amorphous InGaZnO4 of low density (4.75 g/cm³), Ga atom (neighbours O at 1.80, 1.80, 1.86 and 1.97 Å; nearest metal Zn at 2.96 Å; 2.42 Å from the defect) at interstitial H (charge +1; as a hydroxyl; nearest metals Ga at 2.4 Å, In at 2.6 Å, Zn at 2.8 Å, Ga at 3.2 Å and Zn at 3.3 Å)
functional: r²SCAN
remark: not checked against measurements; a learned potential made the glass; without the cell's charged background, about 0.2 eV higher per unit of positive charge; with the core hole its sign may differ
initial-state gallium 1s core-electron binding energy minus its mean value in the film without defects: 0.25 eV
initial-state Ga 1s core-level shift (CLS) from the same atom's binding energy in the pristine structure: 0.81 eV